| Crystal | Space group | Case | Theory | Remark | Result |
|---|---|---|---|---|---|
| amorphous-phase SiO$_{2}$ | - | reaction Si-O + NH3 → Si-NH2 + H-O of one molecule with one Si-O bond, one site chosen for a low-lying TS, d(Si–O) = 1.63 Å, ∠Si–O–Si = 143°, 4 O on the attacked Si, 2 Si on the leaving O | PBE0-D3(BJ) on r²SCAN+rVV10 geometries | barely checked against measurements; a learned potential made the glass; probably about 0.2 eV too low, to judge by coupled cluster on molecules | transition state energy E$_{TS}$ (referenced to the free gas and pristine glass) 0.37 eV |
| BCl on the (321) surface of molybdenum | - | - | RPBE//rev-vdW-DF2 | the same calculation in rev-vdW-DF2 missed its lab check; some starts fell apart, so it may be short-lived | formation energy referenced to gas-phase BH$_{3}$, HCl and H$_{2}$ -2.37 eV |
| monoclinic hafnium oxide | P2$_{1}$/c, no. 14 | substitutional Ni on the Hf site, total magnetic moment 2 μB for q = -2 and 1 μB for q = -3 | DD-r²SCAN | from an extrapolated curve; such values missed their lab check | structural relaxation energy of the q = -3 state from the atomic positions of the q = -2 state 1.53 eV |
| InGaZnO$_{4}$ with an amorphous structure | - | Ga atom (bonded to 4 O; 3.60 Å from the defect) at an O vacancy (charge +2; the missing O was bonded to 1 Ga and 2 Zn; nearest metals Zn at 2.3 Å, Zn at 3.0 Å, Ga at 3.4 Å, Zn at 3.5 Å and Ga at 3.6 Å) | LAK on r²SCAN geometries | such values missed their lab check; a learned potential made the glass; includes a lasting rearrangement of the glass | ⁷¹Ga quadrupole coupling C_Q (eQV_zz/h) 13.2 MHz |
| O in fcc Rh (at the Σ3 (111)[1$\bar{1}$0] coherent twin STGB) | - | interstitial segregant, 5.33 atoms/nm² of boundary | r²SCAN + Landauer transport | this method missed its lab check on pure metals' clean boundaries; the solute hardly binds there; the solute's site lies off the boundary plane; may not be converged | added area-specific resistance vs. the undoped boundary 0.412 fΩ m²; areal resistance 0.486 fΩ m²; mean reflection coefficient for electrons 51.9 %; area-normalized Landauer conductance 1.067 ×10¹⁵ S/m² |
| aqueous-phase oxidation of GeH(OH)$_{2}$-SiH$_{3}$ (a cluster representing SiGe) at the Ge-Si bond by the HO$_{2}$⁻ ion | - | reactants plus 3 explicit H2O, etchant conc. 1 M, multistep oxidative route | ωB97M-V/C-PCM//B3LYP-D4 | this method missed its lab check | Gibbs free energy of the reactant complex relative to the separated reactants at 25 °C 9.9 kJ/mol; ΔG$_{TS1}$ relative to the sum of the isolated reactants (Si–O bond making, T = 25 °C) 11.6 kJ/mol; Gibbs free energy of the intermediate (bond intact) relative to the separated reactants at 25 °C -7.3 kJ/mol; Gibbs energy of the second transition state relative to the separated reactants (Ge-O forms, Ge-Si breaks and O-O breaks, 25 °C) 16.2 kJ/mol; ΔG$_{PC}$ relative to isolated reactants (T = 25 °C) -473.6 kJ/mol |
| benzene adsorbed on bare Co(0001) | - | coverage 1.19 per nm², intact | vdW-DF2 | the same calculation in r2SCAN+rVV10 missed its lab check | adsorbate binding energy E$_{b}$ (more negative = stronger binding) -0.46 eV |
| Fe/1T-SnS$_{2}$ monolayer with one upper-face S monovacancy (one Fe atom, no substrate) | - | - | RPBE on r²SCAN+rVV10 geometries | the same calculation in r2SCAN+rVV10 missed its lab check | maximum binding energy over all sites, relative to the free atom (positive = bound) 4.31 eV; transition-state energy relative to the isolated atom, for passage through the sheet -2.41 eV; relative energy of the deepest site (zero: adatom on pristine sheet) -1.16 eV; energy relative to an adatom on the pristine sheet at the transition state for passing through 0.73 eV |
| freestanding corundum-type Al$_{2}$O$_{3}$ (α phase, R$\bar{3}$c) nanosheet with (11$\bar{2}$0) faces and a thickness of 6 cation layers | - | Miller indices referred to a 4.8 × 4.8 × 13.0 Å cell, 1 H$_{2}$O adsorbed per 36 Å² surface cell on each side | r²SCAN+rVV10 | not checked against measurements; sensitive to the arrangement of H; the k-mesh can miss a band edge | depth of the bulk conduction band minimum below the mean vacuum level of the two faces -0.17 eV |
| Al vacancy on Al-terminated D513 Ni2Al3(10-11) | - | without reconstruction, thermodynamically most stable termination | RPBE | the same calculation in r2SCAN missed its lab check on pure metals' adatoms | migration energy E$_{m}$ for motion along [010] 0.27 eV; effective diffusion barrier along [010], formation energy plus migration barrier, stoichiometric crystal at 300 °C 0.69 eV; E$_{m⊥}$, migration barrier perpendicular to the [010] direction 0.94 eV; activation energy Q for diffusion transverse to [010], formation plus migration, at exact stoichiometry and 300 °C 1.36 eV |
| the gas-phase reaction Sb(OEt)3 + HF → SbF(OEt)2 + EtOH | - | - | CCSD(T)//PBE0-D3(BJ) | not checked against measurements; the reactants first form a complex; the barrier from the reactants' complex may be much higher | single-step enthalpy barrier at 298 K from separated reactants -7.1 kJ/mol |
| bare W(110) versus amorphous Si3N4 with 4.3 NH2 and 4.3 NH per nm² | - | initial uptake of HfCl4 after the inhibitor 1,3-diisopropylimidazol-2-ylidene (100 Pa; a layer with a one-molecule gap in each cell wherever it stays), precursor at 10 Pa | transition-state theory on rev-vdW-DF2//r²SCAN+rVV10 (no better than guessing on published processes) | this method missed its lab check on sticking probabilities; first steps on ideal surfaces, not a film's selectivity; one patch of a glass that a learned potential made; the slab has a lower form; this approach missed its lab check on selectivity; uptake on Si3N4 may be too high; uptake on W(110) may be too high | log10 of the W(110)/Si$_{3}$N$_{4}$ uptake rate ratio at 150 °C 0.0; log10 of the W(110)/Si$_{3}$N$_{4}$ uptake rate ratio at 250 °C 0.0; log10 of the W(110)/Si$_{3}$N$_{4}$ uptake rate ratio at 350 °C 0.0 |